optB88-vdW on rev-vdW-DF2 geometries run on unmodified RuO2 (110) surface, ordered monolayer of the thiol C6H6S (R-SH → RS* + H*, R = phenyl, H* on a surface anion), 2.55 molecules/nm², 1 per cell (remark: this kind of calculation missed its lab check; r2SCAN+rVV10's magnetism here may be an artefact; such changes were mostly too negative; noisy by about 0.05 eV; without spin, though the layer may be magnetic) finished: change in work function on coating = -1.19 eV
r2SCAN+rVV10 on rev-vdW-DF2 geometries run on clean (1-102) facet of α-phase Al2O3, ordered monolayer of the thiol C18H38S (R-SH → RS* + H*, R = octadecyl, H* on a surface anion), 2.74 molecules/nm², 2 per cell (remark: this kind of calculation missed its lab check; such changes were mostly too negative) finished: change in work function on coating (the step in the vacuum level, with no band bending) = 0.20 eV
optB88-vdW on rev-vdW-DF2 geometries run on pristine Ta(110), ordered monolayer of the amine C18H39N (R-NH2 → RNH2*, R = octadecyl), 4.35 molecules/nm², 1 per cell (remark: this kind of calculation missed its lab check; such changes were mostly too negative; noisy by about 0.05 eV) finished: change in work function on coating = -2.79 eV
rev-vdW-DF2 run on bare β-Mo2N(001), ordered monolayer of the thiol C4H10S (R-SH → RS* + ½ H2, R = butyl), 3.69 molecules per nm², 2 per cell (remark: this kind of calculation missed its lab check; r2SCAN+rVV10's magnetism here may be an artefact; such changes were mostly too negative) finished: change in work function on coating = -1.39 eV
rev-vdW-DF2 run on pristine Au(111), ordered monolayer of the carboxylic acid C7H6O2 (R-COOH → RCOO* + ½ H2, R = phenyl), 3.43 molecules/nm², 1 per cell (remark: this kind of calculation missed its lab check; such changes were mostly too negative; without the herringbone reconstruction) finished: change in work function on coating = -1.00 eV
optB88-vdW on rev-vdW-DF2 geometries run on pristine Ta-terminated θ-TaN (0001) surface, ordered monolayer of the thiol C4H10S (R-SH → RS* + ½ H2, R = butyl), 5.38 molecules/nm², 2 per cell (remark: this kind of calculation missed its lab check; such changes were mostly too negative; noisy by about 0.05 eV) finished: change in work function on coating = -2.57 eV
rev-vdW-DF2 run on Si(111), with one OH on each top Si atom, ordered monolayer of the silanetriol C12H28O3Si (O-H* + R-Si(OH)3 → O-Si(OH)2R* + H2O, R = dodecyl), 3.13 molecules/nm², 2 per cell (remark: this kind of calculation missed its lab check; such changes were mostly too negative; the silanes aren't cross-linked) finished: change in work function on coating (the step in the vacuum level, with no band bending) = 0.41 eV
optB88-vdW on rev-vdW-DF2 geometries run on unmodified AlN (10-10) surface, ordered monolayer of the phosphonic acid C11H23O3P (R-PO(OH)2 → RPO3H* + H*, R = undec-10-enyl, H* on a surface anion), 4.32 molecules/nm², 2 per cell (remark: this kind of calculation missed its lab check; such changes were mostly too negative; protons moved, so the layer isn't quite the equation's product; the molecules pull a cation off the surface, and may etch it) finished: change in work function on coating (the step in the vacuum level, with no band bending) = -0.98 eV
BEEF-vdW on rev-vdW-DF2 geometries run on α-quartz SiO2(0001) with 9.7 geminal silanols per nm², ordered monolayer of the aminosilane C15H36N2Si (O-H* + R-SiMe2(NMe2) → O-SiMe2R* + HNMe2, R = 11-aminoundecyl), 3.25 molecules per nm², 2 per cell (remark: this kind of calculation missed its lab check; such changes were mostly too negative) finished: change in work function on coating (the step in the vacuum level, with no band bending) = -0.93 eV
optB88-vdW on rev-vdW-DF2 geometries run on bare Ag(111), ordered monolayer of the phosphonic acid C12H11O3P (R-PO(OH)2 → RPO3H* + ½ H2, R = biphenyl-4-yl), 3.47 molecules per nm², 1 per cell (remark: this kind of calculation missed its lab check; such changes were mostly too negative; noisy by about 0.05 eV) finished: change in work function on coating = -0.61 eV
BEEF-vdW on rev-vdW-DF2 geometries run on clean wz-ZnO(10-10) surface, ordered monolayer of the thiol C12H23F3S (R-SH → RS* + H*, R = 12,12,12-trifluorododecyl, H* on a surface anion), 2.39 molecules/nm², 2 per cell (remark: this kind of calculation missed its lab check; such changes were mostly too negative) finished: change in work function on coating (the step in the vacuum level, with no band bending) = -0.66 eV
BEEF-vdW on rev-vdW-DF2 geometries run on pristine Re(0001), ordered monolayer of the amine C12H27N (R-NH2 → RNH2*, R = dodecyl), 5.08 molecules/nm², 1 per cell (remark: this kind of calculation missed its lab check; such changes were mostly too negative) finished: change in work function on coating = -3.03 eV